First-principles data

Formula; System; Theory; Calculated least direct gap [eV]
corundum-type Mg4O9Ta2; structure from r2SCAN relaxation; G₀W₀@HSE06; 7.31